Task: estimate the PET-OMat-S (machine-learned potential) result for rhombohedral PbHgSTe in R3m.
Answer: lowest optical phonon at the zone centre (negative if imaginary) 11.62 cm⁻¹

Q: What does DFT-LDA give for rhombohedral ZnMgSi$_2$O$_6$ in R3?
A: The volume is 8.7 Å³ per atom.

Task: estimate the EAM (force field) result for Fe4CoPt5 in P4/mmm (-2.25% uniaxial strain along [100]).
Answer: volume 12.8 Å³ per atom

Task: estimate the rev-vdW-DF2 result for monoclinic MoSeTe in C2/m.
Answer: volume 23.0 Å³ per atom